First-principles data

compound  case  method  remark  ionization potential [eV]
Ge2SSe  two-dimensional structure, biaxially strained in plane by +0.5%  DFT-PBE  doubtful: it relaxed to a cell whose proportions differ from the given one's by over 8%  5.12
GaSe  two-dimensional structure  DFT-HSE06  -  6.35
InSbSe2Te  two-dimensional structure, same cell size and shape as BiSbSe2Te  DFT-PBEsol  doubtful  5.47
AlIn4GaTe3Se3  two-dimensional structure, biaxially strained in plane by +1.5%  HSE06@PBE  doubtful  5.78
Mo4Se7S  two-dimensional structure, biaxially strained in plane by -1%  DFT-PBE  doubtful  5.17
Zn2ClBr3  sheet  DFT-PBEsol  -  6.97
W2SSe3  sheet, +0.8% uniaxial strain in its plane, at right angles to a shortest lattice vector  DFT-r2SCAN  doubtful  5.62
GaTe  sheet  revTPSS  -  5.38
GaN  sheet  MS2  -  5.50
TiS2  two-dimensional structure, same cell size and shape as SnS2  DFT-r2SCAN  -  6.71
W2Mo2S5Se3  sheet, +3.6% uniaxial strain in its plane, at right angles to a shortest lattice vector, other dimensions held  HSE06@PBE  doubtful  5.41
Bi4SeTe5  two-dimensional structure, uniaxially strained by +2% along a shortest lattice vector  DFT-PBE  doubtful  5.67
ScCl3  two-dimensional structure  DFT (LDA)  -  8.37
SnS2  two-dimensional structure, uniaxially strained by +4% along a shortest lattice vector  DFT-PBEsol  -  6.80
GeBiSbTe4  two-dimensional structure  DFT-PBE  doubtful  5.20
GeBi2Te4  two-dimensional structure, uniaxially strained by +1% along a shortest lattice vector  DFT-PBE  doubtful  4.64
CdI2  two-dimensional structure  DFT (LDA)  -  6.41
Ti2S2SeTe  two-dimensional structure, same cell size and shape as Zr2S2SeTe  DFT-PBE  -  5.18
Sb2Te3  sheet  HSE06@PBE  -  5.03
Bi2Sb2SeS2Te3  sheet  HSEsol  -  5.76
As2S3  two-dimensional structure, uniaxial strain of +2% in the sheet plane, transverse to the shortest primitive vector, no Poisson relaxation  PBE+D3(BJ)  -  5.63
MoS2  two-dimensional structure, +2% uniaxial strain along the shortest lattice vector, other dimensions fixed  DFT-HSE06  -  6.32
BiSbTe3  two-dimensional structure  DFT (LDA)  -  5.24
GaS  two-dimensional structure  DFT-r2SCAN  -  6.51
Bi2AsSb3Se4Te5  two-dimensional structure, uniaxially strained by +1.2% along a shortest lattice vector  DFT (LDA)  doubtful  5.20
WMoS4  two-dimensional structure  DFT-PBEsol  -  5.88
PbO  two-dimensional structure  DFT-PBEsol  -  4.69
SnGeS2  two-dimensional structure, uniaxial strain of -0.75% in the sheet plane, transverse to the shortest primitive vector  DFT-PBE  -  4.79
GeSe  sheet, +3% uniaxial strain along a shortest lattice vector  DFT (LDA)  -  4.47
SnSiS2Se2  two-dimensional structure, biaxially strained in plane by +1.2%  PBEsol+D3(BJ)  doubtful  5.68
PbSn3O4  sheet  PW91  doubtful  4.71
SnBiSbS4  two-dimensional structure  PBE+D3(BJ)  doubtful  5.77